DFT results

amorphous In-Ga-Zn-O (In:Ga:Zn = 3:2:1), Ga atom (bonded to 4 O; 3.38 Å from the defect) at an O vacancy holding one H (charge +1; as H on metal; the missing O was bonded to 2 In and 1 Ga; nearest metals In at 1.9 Å, In at 2.1 Å, Ga at 2.7 Å, Ga at 3.1 Å and Ga at 3.4 Å)
functional: LAK on r2SCAN geometries
remark: such values missed their lab check; a learned potential made the glass; the sign means little, as η is near 1
⁷¹Ga quadrupole coupling constant (C_Q): 19.6 MHz

amorphous In-Ga-Zn-O (In:Ga:Zn = 4:1:1), Ga atom (bonded to 4 O; to 5 O without the defect; 3.76 Å from the defect) at an O vacancy (charge +2; the missing O was bonded to 3 In; nearest metals In at 2.3 Å, In at 2.5 Å, In at 2.8 Å, In at 3.0 Å and In at 3.1 Å)
functional: HSE06 on r2SCAN geometries
remark: such values missed their lab check; a learned potential made the glass
⁷¹Ga quadrupole coupling constant (C_Q): 15.5 MHz

a-In-Ga-O (cation ratio In:Ga = 2:1), Ga atom (bonded to 4 O; 3.94 Å from the defect) at an O vacancy (charge +2; the missing O was bonded to 4 In; nearest metals In at 1.8 Å, In at 2.3 Å, In at 2.5 Å, In at 2.8 Å and Ga at 3.5 Å)
functional: DFT-r2SCAN
remark: such values missed their lab check; a learned potential made the glass; includes a lasting rearrangement of the glass
⁷¹Ga quadrupole coupling constant (C_Q): 22.6 MHz
electric field gradient asymmetry parameter: 0.53

amorphous-phase Ga2O3, Ga atom (bonded to 4 O; to 5 O without the defect; 2.07 Å from the defect) at an O vacancy holding one H (charge +1; as H on metal; the missing O was bonded to 3 Ga; nearest metals Ga at 1.9 Å, Ga at 2.1 Å, Ga at 2.1 Å, Ga at 3.0 Å and Ga at 3.2 Å)
functional: DFT-r2SCAN
remark: such values missed their lab check; a learned potential made the glass
⁷¹Ga quadrupole coupling constant (C_Q): -23.9 MHz
electric field gradient asymmetry parameter: 0.87

a-Ga-Zn-O (cation ratio Ga:Zn = 1:2), Ga atom (bonded to 4 O; 2.95 Å from the defect) at an O vacancy (charge +2; the missing O was bonded to 1 Ga and 3 Zn; nearest metals Zn at 2.3 Å, Zn at 2.4 Å, Zn at 2.7 Å, Ga at 3.0 Å and Ga at 3.5 Å)
functional: LAK on r2SCAN geometries
remark: such values missed their lab check; a learned potential made the glass
⁷¹Ga quadrupole coupling constant (C_Q): 39.2 MHz

a-Ga-Zn-O (cation ratio Ga:Zn = 1:1), Ga atom (bonded to 4 O; 3.63 Å from the defect) at an O vacancy (charge +2; the missing O was bonded to 1 Ga and 2 Zn; nearest metals Ga at 2.3 Å, Zn at 2.4 Å, Zn at 2.9 Å, Ga at 2.9 Å and Ga at 3.1 Å)
functional: DFT-r2SCAN
remark: such values missed their lab check; a learned potential made the glass
⁷¹Ga quadrupole coupling constant (C_Q): 13.9 MHz
electric field gradient asymmetry parameter: 0.64

a-In-Ga-O (cation ratio In:Ga = 1:2), Ga atom (bonded to 4 O; 2.70 Å from the defect) at interstitial H (charge +1; as a hydroxyl; nearest metals Ga at 2.5 Å, Ga at 2.7 Å, Ga at 2.7 Å, In at 2.7 Å and Ga at 3.3 Å)
functional: DFT-r2SCAN
remark: such values missed their lab check; a learned potential made the glass
⁷¹Ga quadrupole coupling constant (C_Q): 13.8 MHz
electric field gradient asymmetry parameter: 0.59

a-In-Ga-O (cation ratio In:Ga = 1:5), Ga atom (bonded to 4 O at 1.82 to 1.86 Å), no defects, quench #4
functional: DFT-r2SCAN
remark: such values missed their lab check; a learned potential made the glass
⁷¹Ga quadrupole coupling constant (C_Q): 27.5 MHz
electric field gradient asymmetry parameter: 0.37

amorphous In-Ga-Zn-O (In:Ga:Zn = 1:3:2), Ga atom (bonded to 4 O at 1.80 to 1.87 Å), no defects, quench #8
functional: DFT-r2SCAN
remark: such values missed their lab check; a learned potential made the glass
⁷¹Ga quadrupole coupling constant (C_Q): -14.9 MHz
electric field gradient asymmetry parameter: 0.40

a-Ga-Zn-O (cation ratio Ga:Zn = 2:1), Ga atom (bonded to 4 O; 2.96 Å from the defect) at interstitial H (charge -1; as a hydroxyl; nearest metals Ga at 2.4 Å, Zn at 2.7 Å, Ga at 2.8 Å, Ga at 3.0 Å and Ga at 3.0 Å)
functional: LAK on r2SCAN geometries
remark: such values missed their lab check; a learned potential made the glass; metals trap two of the electrons
⁷¹Ga quadrupole coupling constant (C_Q): 11.2 MHz

a-Ga-Zn-O (cation ratio Ga:Zn = 5:1), Ga atom (bonded to 5 O at 1.83 to 2.05 Å) (the higher in coupling of 2 such), no defects, quench #8
functional: DFT-r2SCAN
remark: such values missed their lab check; a learned potential made the glass
⁷¹Ga quadrupole coupling constant (C_Q): -15.6 MHz
electric field gradient asymmetry parameter: 0.39

amorphous In-Ga-Zn-O (In:Ga:Zn = 2:3:1), Ga atom (bonded to 4 O at 1.81 to 1.89 Å) (the 3rd highest in coupling of 3 such), no defects, quench #4
functional: DFT-r2SCAN
remark: such values missed their lab check; a learned potential made the glass
⁷¹Ga quadrupole coupling constant (C_Q): -21.1 MHz
electric field gradient asymmetry parameter: 0.64